Simulation summary

reaction Cu(cyclo[CCHCHCHCH])(P(CH3)3)* → Cu(P(CH3)3)* + cyclo[CCHCHCHCH]* on Al/Cu-terminated η2-CuAl(001) (axes b < c < a); harmonic transition-state theory on rev-vdW-DF2 (remark: this method missed its lab check on barriers); 200 °C forward rate constant, log10(k/s⁻¹) 5.5; 300 °C forward rate constant, log10(k/s⁻¹) 6.8; 400 °C forward rate constant, log10(k/s⁻¹) 7.7; common logarithm of the rate constant of the back reaction in s⁻¹ per site, at 300 °C and unit coverages 4.7
reaction Ru(hfac)2(CO)2* → Ru(CF3C(O)CC(CF3)O)(hfac)(CO)2* + H* on Ru(0001) precovered with 3.8 CO per nm², 1.59 nm² cell, hfac: hexafluoroacetylacetonate; harmonic transition-state theory on r2SCAN+rVV10//rev-vdW-DF2 (remark: the same calculation in rev-vdW-DF2 missed its lab check on clean surfaces' barriers; the barrier may be too high, as the path starts above the reactants' lowest state; may be too fast, as any rise to the separated fragments isn't counted); 200 °C forward rate constant, log10(k/s⁻¹) 4.3; 300 °C forward rate constant, log10(k/s⁻¹) 5.7; 400 °C forward rate constant, log10(k/s⁻¹) 6.7
reaction IrCp(CO)2* → IrCp(CO)* + CO* on Ir(111) precovered with 5.0 O per nm², supercell area of 1.61 nm²; harmonic transition-state theory on RPBE//rev-vdW-DF2 (remark: an adsorbate's ring lies on the surface, and has nearly left its metal; may be too fast, as any rise to the separated fragments isn't counted); 200 °C forward rate constant, log10(k/s⁻¹) 7.6; 300 °C forward rate constant, log10(k/s⁻¹) 8.6; 400 °C forward rate constant, log10(k/s⁻¹) 9.3
reaction Rh(acac)(cod)* + O* → Rh(cod)* + CH3C(O)2CHC(CH3)O* on Rh(211) precovered with 7.9 O per nm², 1.78 nm² cell, acac: acetylacetonate, cod: 1,5-cyclooctadiene; harmonic transition-state theory on RPBE//rev-vdW-DF2 (remark: the surface itself rearranges; the layer rearranges into a higher form than its reference, and a lower one may exist; only an estimate, as no saddle converged; may be too fast, as any rise to the separated fragments isn't counted); log10 of the forward rate coefficient in s⁻¹ per surface site at 200 °C, for unit coverages of the reactants -17.3; log10 of the forward rate coefficient in s⁻¹ per surface site at 300 °C, for unit coverages of the reactants -12.0; log10 of the forward rate coefficient in s⁻¹ per surface site at 400 °C, for unit coverages of the reactants -8.3
reaction SiH3N(CH3)2* → N(CH3)2* + SiH3* on Si-terminated PtSi(011) (axes b < a < c) precovered with 3.8 CH2CHCH2 per nm², supercell area of 1.58 nm²; harmonic transition-state theory on r2SCAN+rVV10//rev-vdW-DF2 (remark: the same calculation in rev-vdW-DF2 missed its lab check on clean surfaces' barriers; may be too fast, as any rise to the separated fragments isn't counted); 200 °C forward rate constant, log10(k/s⁻¹) 6.8; 300 °C forward rate constant, log10(k/s⁻¹) 7.3; 400 °C forward rate constant, log10(k/s⁻¹) 7.7
loss of one Br atom from adsorbed MoO2Br2 to the Mo(321) surface, leaving MoO2Br* and Br*, at a hydrogen precoverage of 10.8 atoms per nm², supercell area of 1.11 nm²; harmonic transition-state theory on optB88-vdW//rev-vdW-DF2 (remark: the same calculation in rev-vdW-DF2 missed its lab check on clean surfaces' barriers; it may split as it lands; a ligand has nearly left the adsorbed molecule; the layer rearranges into a higher form than its reference, and a lower one may exist; may be too fast, as any rise to the separated fragments isn't counted); 200 °C forward rate constant, log10(k/s⁻¹) 10.4; 300 °C forward rate constant, log10(k/s⁻¹) 10.7; 400 °C forward rate constant, log10(k/s⁻¹) 10.9
the reaction SiCl2N(CH3)2* → N(CH3)2* + SiCl2* on Mo/Si-terminated tetragonal MoSi2(110); harmonic transition-state theory on rev-vdW-DF2 (remark: this method missed its lab check on barriers); 200 °C forward rate constant, log10(k/s⁻¹) 3.4; 300 °C forward rate constant, log10(k/s⁻¹) 5.1; 400 °C forward rate constant, log10(k/s⁻¹) 6.3; common logarithm of the rate constant of the back reaction in s⁻¹ per site, at 300 °C and unit coverages 6.4
the reaction Al(C2H5)3* + ZrF4* → Al(C2H5)3F* + ZrF3* on Al-terminated D023-ZrAl3(110); harmonic transition-state theory on optB88-vdW//rev-vdW-DF2 (remark: the same calculation in rev-vdW-DF2 missed its lab check on barriers; the barrier may be too low, as DFT didn't follow the whole path); log10 of the forward rate coefficient in s⁻¹ per surface site at 200 °C, for unit coverages of the reactants -0.2; log10 of the forward rate coefficient in s⁻¹ per surface site at 300 °C, for unit coverages of the reactants 2.4; log10 of the forward rate coefficient in s⁻¹ per surface site at 400 °C, for unit coverages of the reactants 4.3; common logarithm of the rate constant of the back reaction in s⁻¹ per site, at 300 °C and unit coverages 5.9
the reaction Hf(N(CH3)2)3(NH3)* → Hf(N(CH3)2)2(NH3)* + N(CH3)2* on Hf/N-terminated HfN(100); harmonic transition-state theory on RPBE//rev-vdW-DF2; 200 °C forward rate constant, log10(k/s⁻¹) 8.9; 300 °C forward rate constant, log10(k/s⁻¹) 9.8; 400 °C forward rate constant, log10(k/s⁻¹) 10.5; common logarithm of the rate constant of the back reaction in s⁻¹ per site, at 300 °C and unit coverages -0.3
surface reaction CH3NC(CH2)NCH3(a) → CH3NCNCH3(a) + CH2(a) on Si-terminated CoSi2(111) with Cl preadsorbed at 5.4 atoms nm⁻², supercell area of 1.12 nm²; harmonic transition-state theory on RPBE//rev-vdW-DF2 (remark: the surface itself rearranges; the layer rearranges into a lower form than its reference; the layer has a lower arrangement that the search missed; counts from the reactant's rearranged layer; the barrier may be too low, as DFT didn't follow the whole path); 200 °C forward rate constant, log10(k/s⁻¹) 3.6; 300 °C forward rate constant, log10(k/s⁻¹) 5.4; 400 °C forward rate constant, log10(k/s⁻¹) 6.7; common logarithm of the rate constant of the back reaction in s⁻¹ per site, at 300 °C and unit coverages 2.1
the reaction Al(CH3)2Cl* → Al(CH3)2* + Cl* on Al/Ni-terminated NiAl(110) precovered with 3.0 (EtCp) per nm², 1.64 nm² cell; harmonic transition-state theory on RPBE//rev-vdW-DF2 (remark: it may split as it lands; getting through the layer probably has a higher barrier; may be too fast, as any rise to the separated fragments isn't counted; the reactant is unbound in this method, so this means little); 200 °C forward rate constant, log10(k/s⁻¹) -1.1; 300 °C forward rate constant, log10(k/s⁻¹) 1.1; 400 °C forward rate constant, log10(k/s⁻¹) 2.7
reaction Al(CH3)3* → Al(CH3)2* + CH3* on Al-terminated θ-CuAl2(001) precovered with 2.2 Me-amd per nm², 1.83 nm² cell, Me-amd: N,N'-dimethylacetamidinate; harmonic transition-state theory on RPBE//rev-vdW-DF2 (remark: the layer has a lower arrangement that the search missed; the reactant is unbound in this method, so this means little); 200 °C forward rate constant, log10(k/s⁻¹) 6.6; 300 °C forward rate constant, log10(k/s⁻¹) 7.4; 400 °C forward rate constant, log10(k/s⁻¹) 8.0
reaction Ni(CH2CHCH2)(Cp)* → Ni(cyclo[CCHCHCHCH])(CH2CHCH2)* + H* on Ni-terminated δ-Ni2Si(100) (axes b < a < c) precovered with 5.7 CH3 per nm², supercell area of 1.05 nm²; harmonic transition-state theory on RPBE//rev-vdW-DF2 (remark: the layer rearranges into a higher form than its reference, and a lower one may exist; the barrier may be too low, as DFT didn't follow the whole path; may be too fast, as any rise to the separated fragments isn't counted; the reactant is unbound in this method, so this means little); 200 °C forward rate constant, log10(k/s⁻¹) 4.6; 300 °C forward rate constant, log10(k/s⁻¹) 6.0; 400 °C forward rate constant, log10(k/s⁻¹) 7.0
the reaction Hf(CH3)2Cp2* → Hf(CH3)2(Cp)* + (Cp)* on Si-terminated HfSi(210) (axes b < c < a); harmonic transition-state theory on r2SCAN+rVV10//rev-vdW-DF2 (remark: the same calculation in rev-vdW-DF2 missed its lab check on barriers; DFT didn't follow the whole path); 200 °C forward rate constant, log10(k/s⁻¹) -0.9; 300 °C forward rate constant, log10(k/s⁻¹) 1.4; 400 °C forward rate constant, log10(k/s⁻¹) 2.9; common logarithm of the rate constant of the back reaction in s⁻¹ per site, at 300 °C and unit coverages -8.3; log10 of the reactive sticking coefficient at 300 °C -4.9
the reaction AlCl3F* → AlCl3* + F* on Al/Ru-terminated RuAl(110); harmonic transition-state theory on r2SCAN+rVV10//rev-vdW-DF2 (remark: the same calculation in rev-vdW-DF2 missed its lab check on barriers; DFT didn't follow the whole path; the slab's lower magnetic state isn't used); 200 °C forward rate constant, log10(k/s⁻¹) 4.5; 300 °C forward rate constant, log10(k/s⁻¹) 6.0; 400 °C forward rate constant, log10(k/s⁻¹) 7.0; common logarithm of the rate constant of the back reaction in s⁻¹ per site, at 300 °C and unit coverages 7.4
PH2* → PH* + H* on Pt(111); harmonic transition-state theory on rev-vdW-DF2 (remark: this method missed its lab check on barriers); 200 °C forward rate constant, log10(k/s⁻¹) 11.3; 300 °C forward rate constant, log10(k/s⁻¹) 11.5; 400 °C forward rate constant, log10(k/s⁻¹) 11.7; common logarithm of the rate constant of the back reaction in s⁻¹ per site, at 300 °C and unit coverages 4.9
the reaction SiCl2OCH(CH3)2* → SiClOCH(CH3)2* + Cl* on Si/Ti-terminated C54-TiSi2(131) (axes a < b < c); harmonic transition-state theory on RPBE//rev-vdW-DF2; 200 °C forward rate constant, log10(k/s⁻¹) 12.5; 300 °C forward rate constant, log10(k/s⁻¹) 12.5; 400 °C forward rate constant, log10(k/s⁻¹) 12.5; common logarithm of the rate constant of the back reaction in s⁻¹ per site, at 300 °C and unit coverages 3.7